First-principles data

hydroxylated α-cristobalite SiO2(101) (single silanols, 4.9 OH/nm²), band of the umbrella of CH3 bonded to N (6 modes per cell) at the reacting site after the step Ge-O-H* + Hf(NMe2)4 → Ge-O-Hf(NMe2)3* + HNMe2 (earlier: GeCl4 binds at O-H and loses Cl as HCl, then H2O replaces the grafted group's Cl with OH, releasing HCl (three times)), 1.6 nm² cell
functional: r2SCAN+rVV10
remark: not checked against measurements; the product may have lower forms
absolute IR intensity A per cell (E-field perpendicular to the surface): 1.8 km/mol